Within harmonic transition-state theory on optB88-vdW//rev-vdW-DF2, the reaction Co(acac)* + O* → Co(CH3C(O)CHC(CH2)O)* + OH* on Co(0001) (acac: acetylacetonate) (remark: the same calculation in rev-vdW-DF2 missed its lab check on barriers; the barrier may be too low, as DFT didn't follow the whole path) is found to have a log10 of the forward reaction rate per site in s⁻¹ at unit coverages and 200 °C of 2.7, a log10 of the forward reaction rate per site in s⁻¹ at unit coverages and 300 °C of 4.4, a log10 of the forward reaction rate per site in s⁻¹ at unit coverages and 400 °C of 5.6 and a log10 of the reverse rate constant in s⁻¹ at 300 °C, per site at unit coverages of 4.7.